With transition-state theory on rev-vdW-DF2//r2SCAN+rVV10, we obtain for tetrakis(dimethylamido)hafnium adsorbed on a full inhibitor layer of acetone (bound by acetone → C3H5O* + ½ H2; 4.7 per nm²) on bare W(110) surface (lateral cell area 1.48 nm², under 10 Pa of gas) (remark: not checked against measurements; with estimated vibrations) a log10 of the equilibrium fractional coverage by the intact molecule, ignoring reactions (250 °C) of -9.8. With transition-state theory on rev-vdW-DF2//r2SCAN+rVV10, we obtain for triisobutylaluminium adsorbed on a full inhibitor layer of (dimethylamino)trimethylsilane (bound by SiMe3(NMe2) → SiC5H14N* + ½ H2; 1.9 per nm²), less one molecule per cell, on bare Ru(0001) surface (lateral cell area 1.57 nm², under 10 Pa of gas) (remark: not checked against measurements; with estimated vibrations) a log10 of the equilibrium fractional coverage by the intact molecule, ignoring reactions (250 °C) of 0.0. Calculations on Mo(CO)6 adsorbed on a full inhibitor layer of trimethoxy(propyl)silane (bound by Si(nPr)(OMe)3 → SiC5H13O2* + CH3O*; 1.7 per nm²), less one molecule per cell, on TiN(100) (clean surface) (lateral cell area 1.78 nm², under 10 Pa of gas) with transition-state theory on optB88-vdW//r2SCAN+rVV10 (remark: not checked against measurements; the adsorbed precursor has a lower state, perhaps behind a barrier; with estimated vibrations) yield a log10 of the equilibrium fractional coverage by the intact molecule, ignoring reactions (250 °C) of -3.6. With transition-state theory on r2SCAN+rVV10, we obtain for H2 adsorbed on a full inhibitor layer of butyltrihydroxysilane (bound by Si(nBu)(OH)3 + OH* → SiC4H11O3* + H2O; 3.6 per nm²) on a-Al2O3 with a surface OH coverage of 7.2 per nm² (lateral cell area 1.11 nm², under 10 Pa of gas) (remark: this method missed its lab check on layers' densities and losses; one patch of a glass that a learned potential made; the slab has a lower form) a log10 of the equilibrium fractional coverage by the intact molecule, ignoring reactions (250 °C) of -7.7. Calculations on MoCl5 adsorbed on a full inhibitor layer of butanethiol (bound by BuSH + NH2* → C4H9S* + NH3; 3.4 per nm²), less one molecule per cell, on Si(100)-(2×1) surface with one NH2 and one H per dimer and all NH2 groups aligned on one side of the row (lateral cell area 1.18 nm², under 10 Pa of gas) with transition-state theory on r2SCAN+rVV10 (remark: not checked against measurements; with estimated vibrations) yield a log10 of the equilibrium fractional coverage by the intact molecule, ignoring reactions (400 °C) of -5.8. Calculations on H2 adsorbed on amorphous HfO2 with 6.7 OH per nm², carrying the product of O-H* + Ru(C6H6)(chd) → O-Ru(C6H6)(chd·H)* (1.19 nm² cell, gas at 10 Pa) with transition-state theory on HSE06-D3(BJ)//r2SCAN+rVV10 (remark: not checked against measurements; one patch of a glass that a learned potential made) yield a log10 of the equilibrium fractional coverage by the intact molecule, ignoring reactions (250 °C) of -7.0. With transition-state theory on HSE06-D3(BJ)//r2SCAN+rVV10, we obtain for HfCl4 adsorbed on a full inhibitor layer of (3-aminopropyl)triethoxysilane (bound by APTES → SiC9H22NO3* + H*; 1.7 per nm²) on a-Si3N4 with an areal density of 4.3 per nm² for NH2 and 4.3 per nm² for NH (lateral cell area 1.16 nm², under 10 Pa of gas) (remark: not checked against measurements; one patch of a glass that a learned potential made; the reference layer relaxed to a lower form; the slab has a lower form; with estimated vibrations) a log10 of the equilibrium fractional coverage by the intact molecule, ignoring reactions (250 °C) of 0.0. With transition-state theory on r2SCAN+rVV10, we obtain for tricarbonyl(trimethylenemethane)ruthenium adsorbed on a full inhibitor layer of (dimethylamino)trimethylsilane (bound by SiMe3(NMe2) + H* → SiC3H9* + C2H7N; 2.8 per nm²), less one molecule per cell, on wurtzite CoO(0001) with 5.7 bridging OH per nm² (a model of native cobalt oxide) (lateral cell area 1.40 nm², under 10 Pa of gas) (remark: not checked against measurements; with estimated vibrations) a log10 of the equilibrium fractional coverage by the intact molecule, ignoring reactions (250 °C) of -6.4.